DFT results

a mean-field microkinetic model on rev-vdW-DF2 (worse than guessing on published processes) predicts that the thermal ALD cycle MoF₅ / purge / CH₃OH / purge for Mo on Mo(110) (doses: 10 Pa for 2 s then 100 Pa for 10 s, with 5 s purges) (remark: this model missed its lab check; saturation is unsure, as dense layers rebuild the surface; no growth of Mo; that may be false, as this functional puts deposition too far uphill) has a net Mo growth per cycle at 200 °C of 0.00 atoms/nm².

a mean-field microkinetic model on optB88-vdW//rev-vdW-DF2 (worse than guessing on published processes) gives the thermal ALD cycle MoO₂Cl₂ → purge → SiH₃CH₃ → purge for MoSi₂ on Si-terminated MoSi₂(112) of the tetragonal phase (doses: 10 Pa for 2 s then 100 Pa for 10 s, with 5 s purges) (remark: this model missed its lab check; some by-products' volatility is assumed; saturation is unsure, as dense layers rebuild the surface; no growth of MoSi2, with solid C favoured; that may be false, as this functional puts deposition too far uphill) a net Mo growth per cycle at 300 °C of 0.00 atoms/nm² and a net Si growth per cycle at 300 °C of 0.00 atoms/nm².

a mean-field microkinetic model on rev-vdW-DF2 (worse than guessing on published processes) gives thermal AB-cycle ALD of Mo₃Si (A = MoCl₅, B = Si₂H₆) on Si-terminated Mo₃Si(110) (doses: 10 Pa for 2 s then 100 Pa for 10 s, with 5 s purges) (remark: this model missed its lab check; some by-products' volatility is assumed; no growth of Mo3Si; that may be false, as this functional puts deposition too far uphill; the amount may depend on the film's assumed reach) a net Mo growth per cycle at 100 °C of 0.00 atoms/nm², a net Si growth per cycle at 100 °C of 0.00 atoms/nm², a net Mo growth per cycle at 200 °C of 0.087 atoms/nm² and a net Si growth per cycle at 200 °C of 0.17 atoms/nm².